Computed values

Ba₂RhN in P4/mmm
functional: r2SCAN+rVV10
magnetic moment: 0.1 μB/atom

Sc₂ZrSnN in P4/mmm
functional: DFT (r2SCAN)
mean Bader charge (Sc): 1.45 e
mean Bader charge (Zr): 1.26 e
mean Bader charge (Sn): -2.10 e
mean Bader charge (N): -2.06 e

PbPa₂Se₆ in P3̄1m
functional: r2SCAN+rVV10
mean Bader charge (Pb): 1.08 e
mean Bader charge (Pa): 2.17 e
mean Bader charge (Se): -0.90 e

Y(SeO₃)Br in Pnma
functional: DFT (r2SCAN)
nearest neighbours (Se–O): 1.68 Å
nearest neighbours (Y–O): 2.20 Å
nearest neighbours (Y–Br): 2.90 Å

orthorhombic thulium cobaltite
functional: r2SCAN+U
nearest neighbours (Co–O): 1.91 Å
nearest neighbours (Tm–O): 2.18 Å

Na₆CoBr₆Cl₂ in R3̄m
functional: r2SCAN+U+rVV10
electron density of states mass: 18 m_e
effective density of conduction states at 300 K: 1.8e+21 per cm³
distance to the next conduction band of its spin: 0.42 eV
hole mass: 2.6 m_e
hole density of states mass: 3.2 m_e
effective density of valence states at 300 K: 1.5e+20 per cm³

Ca4FeGa3O10 in P21/c
functional: r2SCAN+U
mean Bader charge (Ca): 1.59 e
mean Bader charge (Fe): 1.90 e
mean Bader charge (Ga): 1.91 e
mean Bader charge (O): -1.40 e

Sb₂O₂BrCl in P4mm
functional: r2SCAN+rVV10
nearest neighbours (Sb–O): 2.25 Å
nearest neighbours (Sb–Cl): 2.99 Å
nearest neighbours (Sb–Br): 3.09 Å

H₂TeCl₆ in C2/c
functional: r2SCAN+rVV10
band centre from the valence band top (filled shells, Cl 3p): -2.04 eV

ZrNb2Mo in P4/mmm
functional: DFT (r2SCAN)
nearest neighbours (Nb–Mo): 2.77 Å
nearest neighbours (Zr–Nb): 3.02 Å

Magnéli phase Ti₉O₁₇
functional: r2SCAN+U
mean Bader charge (Ti): 2.33 e
mean Bader charge (O): -1.24 e

C11H11ClNO5Re in Pc
functional: r2SCAN+rVV10
energy above hull: 249 meV/atom
cohesive energy: 5.02 eV/atom
density: 2.38 g/cm³
formation energy with spin-orbit coupling: -0.390 eV/atom

Cs₂VF₆ in Immm
functional: r2SCAN+U shifted to the HSE06 gap
refractive index at 589 nm (along a): 1.53
refractive index at 589 nm (along b): 1.53
refractive index at 589 nm (along c): 1.51

AgPaSiO5 in C2/c
functional: DFT (r2SCAN)
nearest neighbours (Si–O): 1.63 Å
nearest neighbours (Pa–O): 2.15 Å
nearest neighbours (Ag–O): 2.21 Å

BaMg₂Ir₂ in I4/mmm
functional: DFT (r2SCAN)
mean interband ε2 from 800 to 2500 nm: 27

GdMgGa in P6̄2m
functional: DFT (r2SCAN)
volume: 23 Å³/atom